Crystal, Case, Method, Remark, Result
pristine W(110), "N atom (bonded to 2 C and Zr) of intact adsorbed ZrCp(NMe2)3, at a coverage of 0.88/nm²", r2SCAN+rVV10, "partly dissociated, with a bond stretched by over 18%", nitrogen–carbon bond length 1.45 Å; nitrogen–zirconium bond length 2.13 Å; perpendicular height above the outermost heavy atom of the adsorbate-free substrate 4.7 Å
"clean (010) face of orthorhombic NiSi (Pnma, shortest axis b)", "N atom (bonded to 2 C and Hf, and to Ni of the surface) of intact adsorbed HfCp(NMe2)3, at a coverage of 0.44/nm²", r2SCAN+rVV10, "the thin slab distorts; the surface is metastable, as it has a lower form", nitrogen–carbon bond length 1.47 Å; nitrogen–hafnium bond length 2.12 Å; nitrogen–nickel bond distance to the surface 2.08 Å; perpendicular height above the outermost heavy atom of the adsorbate-free substrate 2.4 Å